First-principles data

## Al (space group Fm-3m), cleavage through a sheet of Re on Al sites in the (111) plane, 3.63 Re per nm² or 1 per 4 primitive cells of the plane, neutral cell, cut between atomic planes 2.30 Å apart
DFT (r2SCAN) results
energy per unit area to pull the two half-crystals rigidly apart by 2.2 Å: 2.164 J/m²
unrelaxed W_sep at large separation: 2.408 J/m²